first transition state encountered when aqueous F⁻ breaks the Sc-N bond of ScCl₂(H₂O)-NHSc(OH)₂(H₂O) (a cluster representing ScN), 3 further explicit waters, etchant at 1 mol/L, a path on which the metal first binds the new group; at this point: Sc-F forms by ωB97M-V/SMD//B3LYP-D4 -> bond order (Wiberg) of the Sc–N linkage to the departing fragment 0.50, charge of the central Sc in Knizia's intrinsic atomic orbital scheme 1.18 e, charge of the departing N atom in the intrinsic atomic orbital basis -1.01 e, Wiberg bond order of the Sc–F bond being formed 0.09